When holes in LaTe3 (Cmcm) is calculated with r²SCAN with spin–orbit coupling (remark: The undoped crystal's own electrons and holes change the coefficient by 10 μV/K or more up to 10²¹ per cm³ at 300 K, up to 10²¹ at 600 K and up to 10²¹ at 900 K, and the second set's often at heavier doping and lower temperature too. Those values, of which some even have their sign reversed, hang on the overlap, and on giving electrons and holes the same relaxation time. r2SCAN can close a real gap. HSE06 gives these bands no gap), the S at carrier concentration 1e+19 cm⁻³ and T = 600 K is -4 μV K⁻¹, the S at carrier concentration 1e+20 cm⁻³ and T = 600 K is -4 μV K⁻¹ and the S at carrier concentration 1e+21 cm⁻³ and T = 600 K is -5 μV K⁻¹. We ran HSE06 with spin–orbit coupling on electrons in 6H-zinc sulfide and found that its S at carrier concentration 1e+19 cm⁻³ and T = 600 K is -192 μV K⁻¹.